First-principles data

compound  space group  experiment  theory  formation energy from the elements [eV atom⁻¹]
C₁₅H₁₀AgN₅O₄  P2₁  -  r2SCAN+rVV10  -0.07
C₂₈H₂₀CuN₆O₈S₂  P1̄  -  r2SCAN+rVV10  -0.15
MnNbTe4  P2/m  -  r2SCAN+rVV10  -0.42
Ba2MgNpO6  Fm-3m  formation enthalpy = -3096.9 kJ/mol (298.15 K)  r2SCAN+U  -3.22
Ba₃Zn₃Ga  C2/m  -  DFT-r2SCAN  -0.25
NaAg5Br8  I-4  -  r2SCAN+rVV10  -0.56
RbCaNdCl₆  P3̄1c  -  r2SCAN+rVV10  -2.64
Sr₄SbP₂  I4̄2d  -  r2SCAN+rVV10  -1.20
Y2GaS  R-3m  -  DFT-r2SCAN  -1.48
CaLaMo₂O₈  I4̄  -  r2SCAN+U  -2.74
Sc₂FePdC  P4/mmm  -  DFT-r2SCAN  -0.56
TlPSeS₂  Immm  -  r2SCAN+rVV10  -0.36
MgAg2Al  P4/mmm  -  DFT-r2SCAN  -0.12
C₇H₉NO₆S  P1̄  -  r2SCAN+rVV10  -0.62
PHSF₂  P2₁/c  -  r2SCAN+rVV10  -1.46
Cs2NaCaBr5  Cmc21  -  r2SCAN+rVV10  -2.06
La₂ZnIrO₆  R3̄  -  DFT-r2SCAN  -2.47
Nb₆WMn  I4/mmm  -  DFT-r2SCAN  0.03
KTl2ZnF5  Immm  -  DFT-r2SCAN  -2.37
MgZn2Cl6  Ibam  -  r2SCAN+rVV10  -1.64
KSrCuBr₄  P2₁/m  -  r2SCAN+rVV10  -1.69
SrAlSbO₅  C2/c  -  DFT-r2SCAN  -2.64
BaLa₃Cr₃TiO₁₂  Pmmm  -  r2SCAN+U  -3.23
C₁₃H₁₆O₄  P2₁  -  r2SCAN+rVV10  -0.26
C₈H₇BrO  Cc  -  r2SCAN+rVV10  -0.12
Ba₅Ge₂Te₂  Cmce  -  r2SCAN+rVV10  -1.34
NH4NaSO4·2H2O  P212121  -  r2SCAN+rVV10  -1.20
Ba₄PtCu₃  Pmm2  -  DFT-r2SCAN  -0.22
Hf₅Sb₉  P4/n  -  DFT-r2SCAN  -0.50
La2MgAu3Al4  P-4m2  -  DFT-r2SCAN  -0.73
KCrMo2O8  P-3m1  -  r2SCAN+U  -2.13
Pd₆ZnAs₂  C2/m  -  DFT-r2SCAN  -0.31